Computed values

At the PBEsol level, MgTiIrTl (F-43m) shows an effective mass of electrons of 2.05 m_0.
According to HISS, Cd5SSe4 (I-4) has a calculated bandgap of 2.02 eV.
According to r²SCAN, Ti2NbCu6 (P6/mmm) has a mean atomic volume of 13.2 Å³ per atom.
According to PET-OMAD-S (machine-learned potential), Mg2ScSn (P4/mmm) (at 4 GPa) has a frequency of the lowest Γ-point optical mode (negative values denote imaginary frequencies) of 158.2 cm^-1.
At the PBEsol level, K₂Ca₂SbBi (P4mm) shows an effective mass of electrons of 0.20 m_0.
According to PET-MAD-S 1.6 (machine-learned potential), AgPt₃Cu₂Al₂ (Fmmm) has a heat of formation of -0.56 eV/atom.
According to PBEsol, cristobalite-type PNO (I2₁2₁2₁) (remark: without LO-TO splitting) has an ω_max(Γ) of 1255 cm^-1.
At the PBE0 level, ordered AlAs₀.₂₅Sb₀.₇₅ (P3m1) (+3% uniaxial deformation along [0001], cell otherwise fixed) shows a calculated min. direct gap of 1.514 eV.